Th-Pt-In-Sn compound ThPt₁₅In₂Sn₂ in P4/mmm by r²SCAN => volumetric mass density 17.97 g cm⁻³, formation energy ΔEcp relative to the most competing phases 18 meV per atom, cohesive energy (E_coh) 5.68 eV per atom, electronic density of states at the Fermi level N(EF) 0.41 per eV per atom
Ta-Ni-Ru-Zn compound Ta₂NiRu₃Zn₂ in Pn3̄m by r²SCAN => volumetric mass density 12.54 g cm⁻³, formation energy ΔEcp relative to the most competing phases 38 meV per atom, cohesive energy (E_coh) 5.65 eV per atom, electronic density of states at the Fermi level N(EF) 0.42 per eV per atom
Be2Ge5N8 in C2/m by r²SCAN => volumetric mass density 5.21 g cm⁻³, formation energy ΔEcp relative to the most competing phases 66 meV per atom, cohesive energy (E_coh) 4.77 eV per atom
Ag₂Ge₂Sb₂Se₅S in Pc by r²SCAN => volumetric mass density 5.61 g cm⁻³, formation energy ΔEcp relative to the most competing phases 37 meV per atom, cohesive energy (E_coh) 3.07 eV per atom
ZnGa2SnAs4 in I-42m by r2SCAN+rVV10 => volumetric mass density 5.46 g cm⁻³, formation energy ΔEcp relative to the most competing phases 6 meV per atom, cohesive energy (E_coh) 3.27 eV per atom
SrCoSi3 in I4mm by r²SCAN => volumetric mass density 4.57 g cm⁻³, formation energy ΔEcp relative to the most competing phases 109 meV per atom, cohesive energy (E_coh) 4.46 eV per atom, electronic density of states at the Fermi level N(EF) 0.39 per eV per atom
lithium strontium phosphide (LiSrP) in P6₃/mmc by r2SCAN+rVV10 => volumetric mass density 3.16 g cm⁻³, formation energy ΔEcp relative to the most competing phases -72 meV per atom, cohesive energy (E_coh) 3.53 eV per atom
Ba4HfTi3O12 in R3m by r²SCAN => volumetric mass density 6.66 g cm⁻³, formation energy ΔEcp relative to the most competing phases 8 meV per atom, cohesive energy (E_coh) 6.59 eV per atom
lanthanum bismuth telluride (La₃BiTe₂) in P3̄m1 by r2SCAN+rVV10 => volumetric mass density 7.03 g cm⁻³, formation energy ΔEcp relative to the most competing phases 7 meV per atom, cohesive energy (E_coh) 5.02 eV per atom, electronic density of states at the Fermi level N(EF) 0.48 per eV per atom
Mg-Be compound MgBe₃ in Pm3̄m by GGA-PBEsol => volumetric mass density 1.89 g cm⁻³, formation energy ΔEcp relative to the most competing phases 445 meV per atom, electronic density of states at the Fermi level N(EF) 0.27 per eV per atom
LiCaTiTaO₆ in P4₂/n by r²SCAN => volumetric mass density 5.69 g cm⁻³, cohesive energy (E_coh) 6.51 eV per atom
tetragonal scheelite BiVO4 in I41/a by r2SCAN+rVV10 => volumetric mass density 7.12 g cm⁻³, formation energy ΔEcp relative to the most competing phases -77 meV per atom, cohesive energy (E_coh) 5.30 eV per atom [expt.: BiVO4 (pucherite, Pbcn): density 6.57 g/cm³]
niobium indium nitride (Nb₂In₇N) in P3̄m1 by r²SCAN => volumetric mass density 7.64 g cm⁻³, formation energy ΔEcp relative to the most competing phases 64 meV per atom, cohesive energy (E_coh) 3.70 eV per atom, electronic density of states at the Fermi level N(EF) 0.43 per eV per atom
cesium bismuth vanadium oxide (Cs₂BiVO₆) in P2₁/m by r²SCAN => volumetric mass density 5.05 g cm⁻³, formation energy ΔEcp relative to the most competing phases 12 meV per atom, cohesive energy (E_coh) 4.44 eV per atom
Hg3TaF6 in C2/m by r2SCAN+rVV10 => volumetric mass density 9.08 g cm⁻³, cohesive energy (E_coh) 4.02 eV per atom, electronic density of states at the Fermi level N(EF) 0.072 per eV per atom
CsBa5Ru2H12OF in P4/m by r²SCAN => volumetric mass density 5.34 g cm⁻³, cohesive energy (E_coh) 3.51 eV per atom
yttrium tantalum oxide (YTa₆O₁₂) in Imm2 by r²SCAN => volumetric mass density 9.68 g cm⁻³, formation energy ΔEcp relative to the most competing phases -26 meV per atom, cohesive energy (E_coh) 7.51 eV per atom, electronic density of states at the Fermi level N(EF) 0.11 per eV per atom
barium thorium oxide (BaThO₃) in Pnma by r²SCAN => volumetric mass density 7.58 g cm⁻³, formation energy ΔEcp relative to the most competing phases 10 meV per atom, cohesive energy (E_coh) 6.93 eV per atom [expt.: BaThO3 (perovskite type): density 7.68 g/cm³ (X-ray cell volume)]
mercury indium sulfide (HgIn₄S₆) in C2/m by r2SCAN+rVV10 => volumetric mass density 5.87 g cm⁻³, formation energy ΔEcp relative to the most competing phases 105 meV per atom, cohesive energy (E_coh) 3.31 eV per atom, electronic density of states at the Fermi level N(EF) 0.18 per eV per atom
TiV11Ga3Si in Cm by GGA-PBEsol => volumetric mass density 6.62 g cm⁻³, formation energy ΔEcp relative to the most competing phases 24 meV per atom, electronic density of states at the Fermi level N(EF) 1.53 per eV per atom
SrTa4O8 in R3m by r²SCAN => volumetric mass density 8.20 g cm⁻³, formation energy ΔEcp relative to the most competing phases 337 meV per atom, cohesive energy (E_coh) 6.95 eV per atom, electronic density of states at the Fermi level N(EF) 0.17 per eV per atom
Ti₄O₃N in Pm3̄m by r²SCAN => volumetric mass density 5.44 g cm⁻³, formation energy ΔEcp relative to the most competing phases 207 meV per atom, cohesive energy (E_coh) 6.39 eV per atom, electronic density of states at the Fermi level N(EF) 0.58 per eV per atom
CrB₄O₆N in P6₃mc by r2SCAN+U => volumetric mass density 3.61 g cm⁻³, formation energy ΔEcp relative to the most competing phases -22 meV per atom
Na₂Si₂O₅ in P2₁/c by r²SCAN => volumetric mass density 2.49 g cm⁻³, formation energy ΔEcp relative to the most competing phases 6 meV per atom, cohesive energy (E_coh) 5.58 eV per atom [expt.: density 2.48 g/cm³ (natrosilite (β), measured specific gravity)]
Cs-Nb-Bi compound Cs₇NbBi₄ in Pmn2₁ by r²SCAN => volumetric mass density 5.09 g cm⁻³, formation energy ΔEcp relative to the most competing phases 36 meV per atom, cohesive energy (E_coh) 2.15 eV per atom
Ca2MgTe3 in P2/m by r2SCAN+rVV10 => volumetric mass density 4.17 g cm⁻³, formation energy ΔEcp relative to the most competing phases 55 meV per atom, cohesive energy (E_coh) 3.87 eV per atom
K2LiVO4 in C2/m by r²SCAN => volumetric mass density 2.77 g cm⁻³, formation energy ΔEcp relative to the most competing phases -13 meV per atom, cohesive energy (E_coh) 4.86 eV per atom
samarium titanium oxide (Sm₄Ti₃O₁₂) in R3̄ by r²SCAN => volumetric mass density 7.04 g cm⁻³, formation energy ΔEcp relative to the most competing phases 30 meV per atom
rhodium germanide (RhGe) in Cmcm by r²SCAN => volumetric mass density 8.86 g cm⁻³, formation energy ΔEcp relative to the most competing phases 327 meV per atom, cohesive energy (E_coh) 4.89 eV per atom, electronic density of states at the Fermi level N(EF) 0.43 per eV per atom [expt.: RhGe (Pnma): density 9.7 g/cm³ (calculated from X-ray cell)]
cobalt nickel silicide (CoNi₇Si₈) in P1̄ by r²SCAN => volumetric mass density 6.08 g cm⁻³, formation energy ΔEcp relative to the most competing phases 2 meV per atom, cohesive energy (E_coh) 5.14 eV per atom, electronic density of states at the Fermi level N(EF) 0.24 per eV per atom
V₃Co₂SiO in Fd3̄m by r²SCAN => volumetric mass density 6.92 g cm⁻³, formation energy ΔEcp relative to the most competing phases 3 meV per atom, cohesive energy (E_coh) 5.37 eV per atom, electronic density of states at the Fermi level N(EF) 0.37 per eV per atom
BaGeTeO₆ in P312 by r²SCAN => volumetric mass density 5.44 g cm⁻³, formation energy ΔEcp relative to the most competing phases -55 meV per atom, cohesive energy (E_coh) 4.76 eV per atom